DFT results

Task: estimate the HSE06+D3(BJ) result for the I_Se defect (6-fold site) in Bi3Se4 (space group #166) (1 in 16).
Answer: electronic density of states near the Fermi level (within about 0.4 eV) 0.346 states/eV per atom

Q: What does PBEsol give for NiAu4 (space group I4/m) (remark: without LO-TO splitting)?
A: The highest Γ-point phonon frequency is 163 cm⁻¹.

Q: What does PET-OMAD-S (machine-learned potential) give for Cu2Y2Mg (100) (space group #127) (7.6 Å film)?
A: The surface formation energy is 1.20 J/m2.

Task: estimate the r²SCAN+D3(BJ) result for BiSb3Se8 (space group #1).
Answer: mean separation ⟨d⟩ between bismuth and its 5 closest neighbors 2.893 Å

Q: What does SCAN+rVV10 give for WCrCN (11-20) (space group #156) (8.4 Å film)?
A: The electronic density of states near the Fermi level (within about 0.2 eV) is 0.351 states/eV per atom.

Task: estimate the HSE06 result for the Ca_Ba defect in frankdicksonite (BaF2) (1 in 8) (remark: doubtful: it includes the strain energy of another functional's geometry).
Answer: energy of substitution 0.47 eV

Task: estimate the HSE06 result for the Ag_Au defect (next to 5 Au, 4 Sc and 1 V) in Au4VSc (space group #123) (1 in 16) (remark: doubtful: the cells may be in different spin or electronic states, so their differences needn't come from the stated change).
Answer: electronic density of states near the Fermi level (within about 0.4 eV) 0.269 states/eV per atom, DOS spin polarization near E_F -1.50 % and net magnetic moment of the simulation cell (spin only) 8.397 μB

Q: What does SevenNet-0 (machine-learned potential) give for full-Heusler SnNi2Hf (110) (space group #225) (4.4 Å film)?
A: The surface formation energy is 1.06 J/m2.

Task: estimate the r²SCANh result for a neutral Ag-on-Fe antisite in AgCuFe2O4 (space group P-6m2) (32-atom cell) (remark: doubtful: the moment doesn't fit the electron count, so bands are partly filled on this k-mesh).
Answer: theoretical largest energy gap near the Fermi level 0.496 eV, theoretical ε(lowest unoccupied) − ε(highest occupied) 0.000 eV, net magnetic moment of the simulation cell (spin only) 34.5 μB and largest atomic spin magnetic moment 4.189 μB

Q: What does HSE06 give for a neutral Ba vacancy in Ba2CaRuO6 (space group I4/m) (30-atom cell, from the pure elements) (remark: not the ground state; doubtful: it includes the strain energy of another functional's geometry)?
A: The defect formation energy is 8.47 eV.

Task: estimate the r²SCAN result for the neutral v_Sc defect (next to 2 As and 3 S) in Sc8As4S3 (space group #12) (30-atom cell).
Answer: mean outward NN displacement Δr around the defect 0.022 Å and max. displacement of host atoms 0.068 Å

Q: What does WC give for V2CaO6 (001) (space group #15) (11.1 Å film)?
A: The ionization potential (IP) is 6.72 eV.

Q: What does PBEsol give for the Zn_As defect in Pb3Zr5As (space group #193) (1 in 4)?
A: The electronic density of states near the Fermi level (within about 0.4 eV) is 0.566 states/eV per atom.

Task: estimate the HSE06 result for NiCo2PdGe2 (space group #156).
Answer: electronic density of states near the Fermi level (within about 0.4 eV) 0.239 states/eV per atom, DOS spin polarization near E_F -15.51 % and largest atomic spin magnetic moment 1.849 μB

Task: estimate the HSE06 result for the (10-10) surface of ZrPdSi (space group P-62m) (5.7 Å film).
Answer: electronic density of states near the Fermi level (within about 0.2 eV) 0.548 states/eV per atom

Q: What does r²SCAN+SOC give for the (110) surface of V8Au (space group I4/mmm) (18.8 Å film)?
A: The electronic density of states near the Fermi level (within about 0.2 eV) is 1.145 states/eV per atom.

Task: estimate the SevenNet-l3i5 (machine-learned potential) result for Mo substituting for Cr in V4CrMn3 (space group P4/mmm) (1 in 4).
Answer: energy of substitution 0.34 eV

Q: What does PBEsol give for CoIr2Sc3 (010) (space group #65) (6.7 Å film)?
A: The electronic density of states near the Fermi level (within about 0.2 eV) is 0.782 states/eV per atom and the largest atomic spin magnetic moment is 0.000 μB.

Q: What does PET-OMat-S (machine-learned potential) give for the Zn_Mg defect in InMgSrBa (space group #216) (1 in 8)?
A: The energy of substitution is -0.21 eV.

Q: What does r²SCAN+rVV10 give for a neutral Re interstitial in Re2SeTe3 (space group P-1) (36-atom cell) (remark: doubtful)?
A: The net magnetic moment of the simulation cell (spin only) is 1 μB and the largest atomic spin magnetic moment is 0.481 μB.

Task: estimate the HSE06 result for Au3Ca2Sr (101) (space group #123) (13.8 Å film).
Answer: electronic density of states near the Fermi level (within about 0.2 eV) 0.555 states/eV per atom

Task: estimate the PET-OMat-S (machine-learned potential) result for the (110) surface of USeTe (space group Pnma) (7.3 Å film).
Answer: surface formation energy 0.54 J/m2

Q: What does r²SCAN+rVV10 give for the neutral v_Ag defect (4-fold site) in weberite-type AlCoAg2F7 (44-atom cell, from the pure elements) (remark: doubtful: it includes the strain energy of another functional's geometry)?
A: The defect formation energy is 0.27 eV.

Task: estimate the BEEF-vdW result for the neutral v_Al defect (next to 9 Al, 1 Fe and 1 Mn) in Al12FeMn (space group #38) (28-atom cell, from the pure elements) (remark: doubtful: it includes the strain energy of another functional's geometry).
Answer: defect formation energy 1.47 eV